Calculated properties

rubidium hexafluorobromate (RbBrF6) in #166 by DFT (r2SCAN) → mean Rb Bader volume 25.4 Å^3, mean Br Bader volume 9.1 Å^3, mean F Bader volume 16.2 Å^3
platinum dioxide (PtO2) in #166 by r2SCAN+rVV10 → mean Pt Bader volume 14.1 Å^3, mean O Bader volume 13.1 Å^3